| Crystal | Space group | Theory | Theoretical absorption onset energy minus bandgap [eV] | E_onset (direct absorption, α = 10/μm) [eV] | Direct contribution to the absorption coefficient at 589 nm [per μm] | Limiting efficiency of a 0.5-micrometre-thick solar cell based on the direct absorption spectrum [%] |
|---|---|---|---|---|---|---|
| RbSc₅S₈ | C2/m | r2SCAN shifted to the HSE06 gap | 0.53 | 3.37 | 0.00 | 4.6 |